formula & symmetry & case & functional & remark & substitution energy [eV] \\
\hline
Ga$_6$AlAs$_5$Sb$_2$ & P1 & substitutional selenium impurity at the antimony site (next to 3 Al and 1 Ga), 1-in-6 replacement & HSE06 & doubtful: it includes the strain energy of another functional's geometry & -0.37 \\